Q: What does r2SCAN give for Lu2S2Te (P-3m1)?
A: The lowest Γ-point phonon frequency excluding acoustic modes (imaginary reported as negative) is 70.52 cm⁻¹, the mean phonon thermal conductivity κ_ph at a temperature of 300 K is 1.986 W/(m·K), the lattice contribution to the thermal conductivity normal to the c axis at 300 K is 1.962 W/(m·K) and the mean κ_lat of the monoisotopic crystal at T = 300 K is 1.998 W/(m·K).

Q: What does HSE06 give for Y4PdZn (P4/mmm)?
A: The K_0 is 57 GPa.

Task: estimate the r2SCAN result for Pd3In (Pm-3m) (+1.5% biaxial strain in the (111) plane, other dimensions held).
Answer: average DOS within approximately ±0.2 eV of the Fermi level 0.752 states/eV per atom, average v_F 3.743 10⁵ m/s, E(ε) − E(0) 7.732 meV per atom and average in-plane stress (σ_xx + σ_yy)/2 (tensile > 0) 4.938 GPa

Q: What does PET-OMAD-S+D3(BJ) (machine-learned potential) give for YInN2 (I4_1/amd)?
A: The K_0 is 170 GPa.